Calculated properties

Within DFT (r2SCAN), a defect pair of a native C interstitial and Si-site Al in 4H-CSi (4H polytype, charge -1, on the Si site with 4 C at 1.88 to 1.89 Å and the C site with 4 Si at 1.88 to 1.90 Å) (remark: such values missed their lab check) is found to have an initial-state C 1s core-level binding energy shift relative to the pristine crystal for an atom 3.1 Å from the defect center of -0.62 eV, an initial-state C 1s core-level binding energy shift relative to the pristine crystal for an atom 3.6 Å from the defect center of -0.58 eV, an initial-state C 1s core-level binding energy shift relative to the pristine crystal for an atom 3.7 Å from the defect center of -0.61 eV and an initial-state C 1s core-level binding energy shift relative to the pristine crystal for an atom 3.9 Å from the defect center of -0.16 eV. Within DFT (r2SCAN), a defect pair of substitutional Mg and substitutional As in C [Fd-3m, no. 227] (charge -1) (remark: such values missed their lab check; one k-point can split like atoms by about 0.3 eV) is found to have a mean initial-state C 1s binding energy shift of 3 atoms at 2.0 Å from the defect centre, relative to the pristine crystal of -3.68 eV, a mean initial-state C 1s binding energy shift of 3 atoms at 2.5 Å from the defect centre, relative to the pristine crystal of -1.49 eV, a mean initial-state C 1s binding energy shift of 2 atoms at 2.6 Å from the defect centre, relative to the pristine crystal of -0.99 eV, a mean initial-state C 1s binding energy shift of 3 atoms at 2.8 Å from the defect centre, relative to the pristine crystal of -0.38 eV, a mean initial-state C 1s binding energy shift of 2 atoms at 2.9 Å from the defect centre, relative to the pristine crystal of -0.71 eV and a mean initial-state C 1s binding energy shift of 3 atoms at 3.2 Å from the defect centre, relative to the pristine crystal of -0.20 eV.